Task: estimate the DFT (PBEsol) result for Hf2Zr2C2SeS (P3m1) (P3m1 order with 5% unlike pairs).
Answer: V/N 15.2 Å³ per atom

Q: What does DFT (PBEsol) give for Au1 Cu3 Sn6 (R-3m) (under uniaxial strain of -1% in the [0001] direction)?
A: The V/N is 21.1 Å³ per atom.

Task: estimate the PET-OMat-S (machine-learned potential) result for TaNb5C6 (Amm2).
Answer: V/N 11.7 Å³ per atom

Q: What does vdW-DF3-opt2 give for Na3Ba3Sb2Bi (P-62m) (at 3 GPa)?
A: The V/N is 32.0 Å³ per atom.